monoclinic PbSe3 in P21/m, (001) facet, Se-terminated, with Pb beneath, from the bulk band edges
functional: HSE06
IP: 4.95 eV

Bi6SeO12 in R-3, (10-11) surface, ending in O over Se, from the bulk band edges
functional: HSE06
IP: 6.63 eV

tetragonal BaZnPF in P4/nmm, (102) facet, ZnF-terminated, with Ba beneath, from the bulk band edges
functional: HSE06
IP: 3.79 eV

CaCuP4O12 in C2/c, (11-1) surface, ending in O (out of PO) over half a plane of P, 3 O, P (out of PO) and O, from the bulk band edges
functional: r2SCAN
IP: 8.19 eV

CoF2 in Fm-3m, (331) surface, ending in F over Co, from the bulk band edges
functional: HSE06
IP: 7.68 eV

Ag3VSe3S in R3m, (0001) surface, ending in 3 Ag over S, from the bulk band edges
functional: r2SCAN+rVV10
IP: 5.99 eV

monoclinic Zn3TeSe2 in Cc, (33-1) facet, Zn-terminated, with Zn2TeSe2 beneath, from the bulk band edges
functional: r2SCAN+rVV10
IP: 5.66 eV

tetragonal NbO2 in I41/a, (100) facet, terminated by 2 O, with Nb beneath, from the bulk band edges
functional: HSE06
IP: 5.69 eV

cubic ordered Hg0.25Cd0.75Te in P-43m, (210) facet, terminated by half a plane of Cd, with half a plane of Te, Cd (out of HgCd) and 2 Te beneath, from the bulk band edges
functional: r2SCAN+rVV10
IP: 5.16 eV

tetragonal Ti2Pt2GaBi in I-42d, (112) facet, terminated by half a plane of Ti, with GaBi beneath, from the bulk band edges
functional: HSE06
IP: 4.32 eV

tetragonal CuAlTeO6 in P42nm, (110) facet, terminated by 3 O, with Cu2Al2Te2O6 beneath, from the bulk band edges
functional: r2SCAN
IP: 7.70 eV

monoclinic CuAlTeS in Cc, (110) facet, Cu-terminated, with Te and Cu beneath, from the bulk band edges
functional: r2SCAN
IP: 4.96 eV